crystal & space group & case & theory & remark & E$_{form}$ [eV] \\
\hline
In$_5$P$_3$Sb$_2$ & C2, monoclinic & Vac$_{P}$[0] (site 2 of 2), 40-atom cell, from the pure elements & r²SCAN & - & 2.2 \\
AgCa$_3$S$_8$Y$_3$ & R$\bar{3}$m, rhombohedral & Vac$_{S}$[0] (6-fold site), 30-atom cell, from the pure elements & r²SCAN & - & 5.3 \\
HMnCl$_3$ & P-1, triclinic & neutral manganese monovacancy (VMn), 30-atom cell, from the pure elements & MACE-MPA-0 (machine-learned potential) & not the ground state; doubtful: it includes the strain energy of another functional's geometry & 1.7 \\
Al$_3$La$_2$Zn$_5$ & P$\bar{4}$m2, tetragonal & Vac$_{Al}$[0] (4-fold site), 40-atom cell, from the pure elements & SOGGA & doubtful: it includes the strain energy of another functional's geometry & 1.5 \\